DFT results

Cs2Pd3Se4 (Fmmm) by hybrid DFT (HSE06) → calculated band gap 1.81 eV
thallium(III) fluoride (TlF3) (Pm-3m) by DFT (r2SCAN) → formation energy -1.93 eV atom⁻¹ [experiment: TlF3 (Pnma): formation enthalpy -136.9 kcal/mol, or -1.484 eV/atom (298 K)]
PbBiO2F (Pmn2_1) by hybrid DFT (HSE06) → calculated band gap 3.09 eV
Cs3AgPt2Te4 (C2/m) by DFT (r2SCAN) → magnetic moment 0.00 μB per atom
Ba3In2UO9 (P-3m1) by DFT (r2SCAN) → calculated smallest direct band-gap energy Eg,dir 1.74 eV
barium copper sulfur fluoride (BaCuSF) (Cmcm) by DFT (r2SCAN) → magnetic moment 0.00 μB per atom
TiCoZnAl4 (P4/mmm) by DFT (r2SCAN) → mean atomic volume 14.8 A^3/atom
Mn3Zn2 (I4/mmm) by DFT (r2SCAN) → magnetic moment 0.00 μB per atom
CdCrF4 (P21/c), share: 40 by PBE0 with 40% exact exchange → band gap calculated using PBE0 with 40% Hartree–Fock exchange 4.61 eV
AsCl6 (R-3m) by r2SCAN+D4 → formation energy -0.52 eV atom⁻¹
Rb2TcI6 (P2_1/c) by r2SCAN+rVV10 → maximum altermagnetic spin splitting 0.07 eV, average altermagnetic spin splitting 0.006 eV, energy by which the lowest altermagnetic ordering is favored over its best non-AM competitor 0.1 meV per magnetic atom
TiVS2 (P63/mmc) by DFT (r2SCAN) → mass density 4.47 g cm⁻³, E_coh 5.25 eV atom⁻¹, total DOS at the Fermi energy 0.18 per eV per atom